r2SCAN predicts that Cd8Zr3TiO16 (space group P2) has an average electron effective mass of 0.37 mₑ.

TASK gives Mg$_3$CdHgSeTe$_4$ (space group P1) an average electron effective mass of 0.30 mₑ.